First-principles data

Calculations on LaIrGe3 [I4mm] with DFT (PBEsol) (remark: doubtful: it includes the strain energy of another functional's geometry) yield an energy of formation of -0.8 eV per atom.

Calculations on a (001) slab of InI [Cmcm, No. 63] (14.1 Å thin film) with BLYP yield an ionization potential of 4.9 eV.

Calculations on PdPtTe₂ [R3m, No. 160] with DFT (PBE) yield an energy of formation of -0.3 eV per atom.

In experiments on SnO2 (P42/mnm), the ionisation energy is 7.9 eV. With r2SCAN meta-GGA, we obtain for the (0001) surface of SnO2 [P3121] (12.8 Å film) an ionization potential of 7.6 eV.